First-principles data

Formula & Symmetry & Case & Method & Spectral width of the emission at T = 300 K (h⁺ capture, initial q = -2) [eV] \\
\hline
TlSbP$_2$S$_6$ & P2$_1$ & S-site As, position 2a, x/a = 0.17, y/b = 0.41, z/c = 0.52 & r²SCAN+rVV10 with HSE06 band edges & 0.43 \\